[rev-vdW-DF2//r2SCAN+rVV10] clean Si(001)-2×1, strained by −1.5% in its plane, reaction SiHCl3(g) → SiHCl2* + Cl* (dissociative adsorption; the two halves go to the two atoms of one dimer) at whichever two nearby dimer atoms give the lowest path (bare Si and bare Si), 2.29 nm² cell (remark: r2SCAN+rVV10 missed its lab check on barriers): E_a (relative to the adsorbed state) = 0.18 eV, apparent activation energy (TS relative to the separated reactants) = -0.22 eV, reverse barrier height E_b,rev = 2.05 eV, overall energy barrier (largest rise from any state to a later one) = 0.18 eV
[ωB97M-V//r2SCAN+rVV10] a-SiO2 (4.1 OH/nm²), reaction [C2F3O2]* + Ru(EtCp)2 → EtCp* + [C2F3O2]Ru(EtCp) (Ru(EtCp)2 = bis(ethylcyclopentadienyl)ruthenium) at a full inhibitor layer of CF3COOH (bound by CF3COOH + OH* → C2O2F3* + H2O; 3.4 per nm²), 1.45 nm² supercell (remark: not checked against measurements; crowded by its periodic images; from a constrained structure, not a true saddle; one patch of a glass that a learned potential made; the slab has a lower form): activation energy E_a referenced to the adsorbed state = 3.52 eV